Computed values

Compound  Case  Functional  Remark  ΔBE(Ga 2p3/2) vs. the substrate peak [eV]  Initial-state contribution to the substrate-referenced gallium 2p3/2 binding-energy shift [eV]  Final-state term of ΔEB(Ga 2p3/2) relative to the substrate peak [eV]
amorphous InGaZnO4 with 6.9 OH per nm²  surface Ga atom (bonded to H and 3 O; 1.0 Å below the adsorbate-free surface's top heavy atom) beside reacted B2H6 (split into B2H5 (on O) and H (on Ga)), coverage 0.86 per nm²  r2SCAN ΔSCF on r2SCAN+rVV10 geometries  its lab check passed, but had no case like this; one small patch, and a learned potential made the glass; the surface is metastable, as it has a lower form; other products may be lower  0.27  0.00  0.27